First-principles data

ZnAg5 (space group P4/mmm, tetragonal); r²SCAN; average Bader charge of Ag -0.06 e; average Bader charge of Zn 0.28 e
NiCoZr6 (space group I4/mmm, tetragonal); r²SCAN; average Bader charge of Zr 0.52 e; average Bader charge of Co -1.38 e; average Bader charge of Ni -1.46 e